| Crystal | Space group | experiment | Theory | Lattice parameter a [Å] |
|---|---|---|---|---|
| β-LiPb | Pm-3m | a = 3.561 Å (B2) | r²SCAN | 3.530 |